Ti3NbZn [C2/m] / DFT (r2SCAN) / avg. Bader vol. (Ti): 13.7 Å³ / avg. Bader vol. (Nb): 23.1 Å³ / avg. Bader vol. (Zn): 19.9 Å³
Y3Pd2Ga9 [Immm] / DFT (r2SCAN) / ρ: 7.31 g cm⁻³
Rb3Ag2SnCl9 [P-3m1] / r2SCAN+rVV10 / D(EF) with spin-orbit interaction: 0.06 per eV per atom
PbHg2S2I2 [P4/mbm] / r2SCAN+rVV10 shifted to the HSE06 gap / static index of refraction (electronic only): 2.68 / ε∞: 7.16 / refractive index at 589 nm: 2.94 / static electronic birefringence: 0.082 / optical birefringence at 589 nm: 0.082 / lowest photon energy with direct absorption coefficient α_dir ≥ 1 μm⁻¹: 2.76 eV
Bi2MgO5 [Pbca] / r2SCAN+SOC / VB spin splitting: 0.00 meV / linear spin-splitting coefficient for holes: 0.00 eV Å / energy separation of the spin-split conduction bands: 0.00 meV / spin-splitting parameter α of the conduction band: 0.00 eV Å
AgGa(SeO4)2 [C2/m] / DFT (r2SCAN) / band gap pressure coefficient: 38.8 meV/GPa / theoretical slope of Eg versus the natural logarithm of volume: -1.41 eV / bulk modulus of elasticity: 36.3 GPa
YCuS2 [P2_12_12_1] / r2SCAN+SOC / SOC-corrected r2SCAN band gap: 1.33 eV
SrMnCuGe2 [I-4m2] / DFT (r2SCAN) / C11: 146 GPa / C12: 28.4 GPa / C13: 45.3 GPa / C33: 120 GPa / C44: 58.1 GPa / C66: 40.0 GPa
NiRuIrPt [P4mm], 193Ir Mössbauer resonance / DFT (r2SCAN) / Ir isomer shift δ (vs. Ir metal): 0.75 mm/s
Li6CdIn [Amm2] / DFT (r2SCAN) / density of states at the Fermi level: 0.30 per eV per atom
CsNiRhF6 [P312] / r2SCAN+U shifted to the HSE06 gap / static index of refraction (electronic only): 1.52 / ε∞: 2.32 / refractive index at 589 nm: 1.54 / static electronic birefringence: 0.028 / optical birefringence at 589 nm: 0.030 / νd: 56
Y2NBrCl [P3m1] / r2SCAN+rVV10 / ΔHf: -2.16 eV/atom
MgCrVO4 [Imma] / r2SCAN+U shifted to the HSE06 gap / static index of refraction (electronic only): 2.02 / ε∞: 4.09 / refractive index at 589 nm: 2.10 / static electronic birefringence: 0.124 / optical birefringence at 589 nm: 0.213 / νd: 13
La2Pd6Si [Immm] / DFT (r2SCAN) / Drude plasma energy ħΩ_p: 2.65 eV / rms electron group velocity at EF: 4.55 ×10⁵ m/s / figure of merit ρ0λ: 36.5 ×10⁻¹⁶ Ω m² / plasma frequency along the direction where it is lowest: 2.43 eV / maximum Drude plasma frequency: 2.89 eV / ρ × λ (best axis): 27.0 ×10⁻¹⁶ Ω m²
Cs2NaBP2 [C2/m] / r2SCAN+rVV10 / CBM effective mass: 0.57 m0
Li3CmSb2 [P-3m1] / DFT (r2SCAN) / minimum lithium–antimony bond distance d_min: 2.74 Å / nearest-neighbour Li–Li distance: 2.84 Å / minimum Cm–Sb interatomic distance: 3.21 Å
BaPtNpO6 [P312], 237Np Mössbauer resonance / DFT (r2SCAN) / isomeric shift of Np referred to NpAl2: -59 mm/s
Li2UPuN4 [I-4m2] / DFT (r2SCAN) / absolute value of the spin moment μS at the Pu site (SOC included): 3.28 μB / net spin moment μS from a spin-orbit calculation: 3.81 μB per formula unit
RbNb3O6(TeO3)2 [Pbcm] / r2SCAN shifted to the HSE06 gap / static index of refraction (electronic only): 2.10 / ε∞: 4.39 / refractive index at 589 nm: 2.16 / static electronic birefringence: 0.102 / optical birefringence at 589 nm: 0.115 / νd: 23
Fe2IrSi [P4mm] / DFT (r2SCAN) / PDOS(EF) of iron 3d orbitals per eV per atom of Fe: 0.33 / PDOS(EF) of iridium 5d orbitals per eV per atom of Ir: 0.23 / PDOS(EF) of silicon 3p orbitals per eV per atom of Si: 0.12
Pt3B [P6322] / DFT (r2SCAN) / volume: 13.7 Å^3/atom
Rb2TcBr4F2 [C2/m] / hybrid DFT (HSE06) / theoretical bandgap: 2.85 eV
Hf6Fe5Ga [Immm] / DFT (r2SCAN) / PDOS(EF) of hafnium 5d orbitals per eV per atom of Hf: 0.38 / PDOS(EF) of iron 3d orbitals per eV per atom of Fe: 0.36 / PDOS(EF) of gallium 4s orbitals per eV per atom of Ga: 0.016 / PDOS(EF) of gallium 4p orbitals per eV per atom of Ga: 0.38
Sc8P3OS3 [R-3m] / DFT (r2SCAN) / λ at the reflectance dip: 410 nm / reflectance at the local minimum of the reflection spectrum: 27 %
LaScCu2Ge2 [P-3m1] / DFT (r2SCAN) / ΔHf: -0.73 eV/atom
Ca3SF3 [R-3] / DFT (r2SCAN) / CBM effective mass: 1.90 m0
Ta2Ge [I4/mcm] / DFT (r2SCAN) / average QTAIM charge of Ta: 0.67 e / average QTAIM charge of Ge: -1.34 e
C13H15N3O2S [P-1] / r2SCAN+rVV10 / me* at 16° from [110]: 8.7 m0 / electron effective mass at 19° from the c axis: 28 m0 / electron m* at 30° relative to the a axis: 40 m0
NiAuZn [I4mm] / DFT (r2SCAN) / Drude plasma energy ħΩ_p: 6.45 eV / rms electron group velocity at EF: 7.92 ×10⁵ m/s / figure of merit ρ0λ: 9.84 ×10⁻¹⁶ Ω m² / plasma frequency along the direction where it is lowest: 6.10 eV / maximum Drude plasma frequency: 7.09 eV / ρ × λ (best axis): 8.83 ×10⁻¹⁶ Ω m²
C10H14CuO4 [P21/c] / r2SCAN+rVV10 / ΔHf: -0.34 eV/atom
Sr2Au4Ga3Sn [P-4m2] / DFT (r2SCAN) / σ_abs/V for a small spherical nanoparticle in water at λ = 400–700 nm: 25 μm²/μm³ / σ_abs/V for a small spherical nanoparticle in water at λ = 700–1350 nm: 4.3 μm²/μm³
Y8AsTe3S3 [R-3m] / r2SCAN+rVV10 / occupied Te 5s band center relative to the Fermi level: -12.56 eV / tellurium 5p occupation number per atom: 4.5 / occupied Te 5p band center relative to the Fermi level: -4.15 eV / sulfur 3p occupation number per atom: 4.6 / occupied S 3p band center relative to the Fermi level: -5.58 eV